Computed values

r2SCAN+rVV10 shifted to the HSE06 gap predicts that ErTl$_2$RbBr$_6$ in R3 has a refractive index at long wavelengths of 1.88, an electronic permittivity of 3.54, a refractive index at 589 nm of 1.94, a birefringence at long wavelengths of 0.039, a birefringence at 589 nm of 0.046 and a Abbe number of 22.
r2SCAN+U shifted to the HSE06 gap predicts that TiCr$_3$La$_3$BaO$_{12}$ in Pmmm has a refractive index at long wavelengths of 2.26, an electronic permittivity of 5.09, a refractive index at 589 nm of 2.33, a birefringence at long wavelengths of 0.023, a birefringence at 589 nm of 0.033 and a Abbe number of 22.
r2SCAN shifted to the HSE06 gap predicts that WTm$_6$O$_{12}$ in R$\bar{3}$ has a refractive index at long wavelengths of 2.01, an electronic permittivity of 4.05, a refractive index at 589 nm of 2.06, a birefringence at long wavelengths of 0.039, a birefringence at 589 nm of 0.041 and a Abbe number of 32.
r2SCAN shifted to the HSE06 gap predicts that Ba$_2$CdO$_6$H$_6$ in P2$_1$/c has a refractive index at long wavelengths of 1.72, an electronic permittivity of 2.96, a refractive index at 589 nm of 1.74, a birefringence at long wavelengths of 0.008, a birefringence at 589 nm of 0.008 and a Abbe number of 50.
r2SCAN shifted to the HSE06 gap gives Rb2KMg2H7 in I4/mmm a refractive index at long wavelengths of 1.75, an electronic permittivity of 3.05, a refractive index at 589 nm of 1.79, a birefringence at long wavelengths of 0.005, a birefringence at 589 nm of 0.005 and a Abbe number of 23.
r2SCAN+rVV10 shifted to the HSE06 gap predicts that GdNaFr$_2$Cl$_6$ in Fm$\bar{3}$m has a refractive index at long wavelengths of 1.66, an electronic permittivity of 2.76, a refractive index at 589 nm of 1.68, a Abbe number of 56, an onset of direct absorption at 1 per μm of 6.40 eV and a calculated onset above band gap of 0.07 eV.
r2SCAN+U+rVV10 shifted to the HSE06 gap gives VPb$_3$Br$_8$ in R$\bar{3}$m a refractive index at long wavelengths of 2.12, an electronic permittivity of 4.51, a refractive index at 589 nm of 2.21, a birefringence at long wavelengths of 0.095, a birefringence at 589 nm of 0.108 and a Abbe number of 17.
r2SCAN+rVV10 shifted to the HSE06 gap gives Rb2GeBr5Cl in I4mm a refractive index at long wavelengths of 1.92, an electronic permittivity of 3.67, a refractive index at 589 nm of 2.03, a birefringence at long wavelengths of 0.030, a birefringence at 589 nm of 0.028 and an onset of direct absorption at 1 per μm of 2.36 eV.
r2SCAN shifted to the HSE06 gap gives ScCdBaF$_7$ in Cmcm a refractive index at long wavelengths of 1.57, an electronic permittivity of 2.46, a refractive index at 589 nm of 1.58, a birefringence at long wavelengths of 0.016, a birefringence at 589 nm of 0.017 and a Abbe number of 81.
r2SCAN shifted to the HSE06 gap predicts that InKP$_2$S$_7$ in C2 has a refractive index at long wavelengths of 2.19, an electronic permittivity of 4.80, a refractive index at 589 nm of 2.29, a birefringence at long wavelengths of 0.082, a birefringence at 589 nm of 0.110 and a Abbe number of 15.
r2SCAN+rVV10 shifted to the HSE06 gap gives CuCsS$_6$ in P$\bar{1}$ a refractive index at long wavelengths of 2.34, an electronic permittivity of 5.46, a refractive index at 589 nm of 2.59, a birefringence at long wavelengths of 0.441, a birefringence at 589 nm of 0.627 and an onset of direct absorption at 1 per μm of 2.09 eV.
r2SCAN+U shifted to the HSE06 gap gives CoGeAsO$_6$ in C2/c a refractive index at long wavelengths of 2.25, an electronic permittivity of 5.05, a refractive index at 589 nm of 2.56, a birefringence at long wavelengths of 0.085, a birefringence at 589 nm of 0.258 and an onset of direct absorption at 1 per μm of 2.34 eV.
r2SCAN+rVV10 shifted to the HSE06 gap gives RbH2SBr in Pmma a refractive index at long wavelengths of 1.62, an electronic permittivity of 2.63, a refractive index at 589 nm of 1.65, a birefringence at long wavelengths of 0.085, a birefringence at 589 nm of 0.094 and a Abbe number of 33.
r2SCAN+U shifted to the HSE06 gap gives WHfCa$_2$O$_6$ in P2$_1$/c a refractive index at long wavelengths of 2.19, an electronic permittivity of 4.78, a refractive index at 589 nm of 2.11, a birefringence at long wavelengths of 0.041, a birefringence at 589 nm of 0.109 and an onset of direct absorption at 1 per μm of 1.70 eV.
r2SCAN shifted to the HSE06 gap+SOC predicts that PbTl$_6$Cl$_8$ in R$\bar{3}$ has a refractive index at long wavelengths of 2.13, an electronic permittivity of 4.54, a refractive index at 589 nm of 2.24, a birefringence at long wavelengths of 0.012, a birefringence at 589 nm of 0.019 and a Abbe number of 14.
r2SCAN shifted to the HSE06 gap gives Mg$_2$SeS in I$\bar{4}$2d a refractive index at long wavelengths of 2.03, an electronic permittivity of 4.13, a refractive index at 589 nm of 2.10, a birefringence at long wavelengths of 0.001, a birefringence at 589 nm of 0.000 and a Abbe number of 21.
r2SCAN shifted to the HSE06 gap gives double perovskite ReSr$_2$LiO$_6$ in Fm$\bar{3}$m a refractive index at long wavelengths of 2.23, an electronic permittivity of 4.99, a refractive index at 589 nm of 2.36, a Abbe number of 13, an onset of direct absorption at 1 per μm of 3.43 eV and a calculated onset above band gap of 0.36 eV.
r2SCAN shifted to the HSE06 gap gives HgCd(SCN)4 in I-4 a refractive index at long wavelengths of 1.96, an electronic permittivity of 3.85, a refractive index at 589 nm of 2.04, a birefringence at long wavelengths of 0.247, a birefringence at 589 nm of 0.290 and a Abbe number of 16. Experimentally, HgCd(SCN)4 (I-4) has a refractive index of 1.792 (at 530 nm, along c, 300 K).
r2SCAN+rVV10 shifted to the HSE06 gap gives C$_{14}$H$_{10}$CoN$_8$O$_2$ in C2/m a refractive index at long wavelengths of 1.71, an electronic permittivity of 2.94, a refractive index at 589 nm of 1.75, a birefringence at long wavelengths of 0.073, a birefringence at 589 nm of 0.088 and a Abbe number of 32.
r2SCAN+rVV10 shifted to the HSE06 gap predicts that CoC$_4$N$_2$H$_4$Cl$_2$ in Cmmm has a refractive index at long wavelengths of 1.89, an electronic permittivity of 3.58, a refractive index at 589 nm of 1.96, a birefringence at long wavelengths of 0.243, a birefringence at 589 nm of 0.290 and a Abbe number of 15.
r2SCAN shifted to the HSE06 gap gives MgNbRuAl in F-43m a refractive index at long wavelengths of 4.86, an electronic permittivity of 23.6, a refractive index at 589 nm of 7.00, an onset of direct absorption at 1 per μm of 1.65 eV, a calculated onset above band gap of 0.83 eV and an onset of direct absorption at 10 per μm of 1.72 eV.
r2SCAN+rVV10 shifted to the HSE06 gap gives C$_{13}$H$_{14}$CuN$_2$O$_6$ in P$\bar{1}$ a refractive index at long wavelengths of 1.92, an electronic permittivity of 3.69, a refractive index at 589 nm of 2.18, a birefringence at long wavelengths of 0.756, a birefringence at 589 nm of 1.217 and an onset of direct absorption at 1 per μm of 2.39 eV.
r2SCAN+U shifted to the HSE06 gap predicts that ScNi$_2$GeO$_6$ in P1 has a refractive index at long wavelengths of 2.31, an electronic permittivity of 5.34, a refractive index at 589 nm of 2.75, a birefringence at long wavelengths of 0.389, a birefringence at 589 nm of 0.934 and an onset of direct absorption at 1 per μm of 2.20 eV.
r2SCAN shifted to the HSE06 gap gives Li2ScNpO6 in R3 a refractive index at long wavelengths of 2.18, an electronic permittivity of 4.75, a refractive index at 589 nm of 2.28, a birefringence at long wavelengths of 0.008, a birefringence at 589 nm of 0.004 and a Abbe number of 15.